DFT results

Q: What does r²SCANh give for cubic Si3As4 in P-43m, cubic?
A: The formation energy per atom is -0.06 eV per atom.

Task: estimate the DFT-PBEsol result for orthorhombic Ca2InN in Cmcm, orthorhombic.
Answer: formation energy per atom -0.76 eV per atom